compound, space group, system, theory, result
MnGa4, R-3m, "palladium substituting for manganese (PdMn), substituted fraction x = 1/6", PBEsol, density of states within about 0.4 eV of the Fermi energy 0.482 states/eV per atom; near-EF spin polarization 20.14 %; total spin magnetic moment of the cell 2.859 Bohr magnetons; largest local magnetic moment (spin contribution) 1.281 Bohr magnetons
NbW2Mo5, I4/mmm, "neutral tungsten antisite on the niobium site (WNb), supercell of 32 atoms", r²SCAN, "avg. 1NN radial relaxation around the defect (+ outward, − inward) -0.017 angstrom; maximum host-atom displacement 0.017 angstrom"
In3Ga2P2As3, Cm, "(0 1 0) face, film thickness 8.2 Å", HSE06, ionization potential (IP) 5.47 eV
La4NiPt5Mn2Si8, Fmm2, -, PBEsol, magnetization M 0.26 μB per atom